First-principles data

## hexagonal MnAs(10-10) on a cubic CaSe(100) substrate
r²SCAN+rVV10 results
remark: this method failed a lab check: work of separation
ideal work of separation: 0.405 J/m²

## cubic Rb2S(111) on a cubic Rb2Te(111) substrate
r²SCAN+rVV10 results
ideal work of separation: 0.199 J/m²
minimum interfacial distance: 3.35 Å
interface dipole: -0.561 eV

## tetragonal AlGaAs2(100) [zincblende (110)] on a palmierite-type Ba3V2O8(01-12) substrate
r²SCAN+rVV10 results
ideal work of separation: 1.32 J/m²
minimum interfacial distance: 1.85 Å
interface dipole: 2.54 eV

## tetragonal BaSrTi2O6(110) [perovskite (100)] on a tetragonal BaTiO3(100) substrate
r²SCAN+rVV10 results
ideal work of separation: 2.79 J/m²
minimum interfacial distance: 1.95 Å
interface dipole: -3.29 eV